Compound & Symmetry & Theory & Remark & Minimum phonon thermal conductivity [W/mK] \\
\hline
Fe2 Ge1 P1 Y1 & I4mm & r²SCAN & metallic, and in good metals electrons carry most of the heat & 1.0 \\